Computed values

With LAK, we obtain for interstitial C in a stack of monoclinic HfO2(010) between TiN(001) electrodes (2.1 Å from the electrode's outer plane at interface 1, 9.4×10¹³ per cm²) (remark: one site in one model; the defect moves or rebonds away from this site; includes another atom's leaving its site; includes a wider rearrangement of the stack; not checked against measurements) a formation energy at the electrode's Fermi level (against graphite) of -1.23 eV.

Calculations on interstitial N in a stack of orthorhombic Hf0.5Zr0.5O2 between TiN(111) electrodes with 5.6 more O per nm² (N = 6.3×10¹³ cm⁻², 1.4 Å from the electrode's outermost plane at interface 2) with LAK (remark: one site in one model; the defect moves or rebonds away from this site; not checked against measurements) yield an E_f at the electrode's EF (N2 molecule reference) of -1.29 eV.

With r2SCAN, we obtain for interstitial hydrogen in a monoclinic ZrO2(010) stack between TiN(001) electrodes, enriched by 5.5 O per nm² (embedded 3.3 Å in the electrode at interface 1, 9.2×10¹³ cm⁻²) (remark: one site in one model; only metastable here; not checked against measurements) an E_f at the electrode's EF (H2 molecule reference) of 2.21 eV.

With HSE06, we obtain for interstitial C in a stack of amorphous Al2O3 between Mo(110) electrodes (1.3 Å from the electrode's outer plane at interface 1, 8.9×10¹³ per cm²) (remark: one site in one model; includes a wider rearrangement of the stack; not checked against measurements) a formation energy at the electrode's Fermi level (against graphite) of 0.16 eV.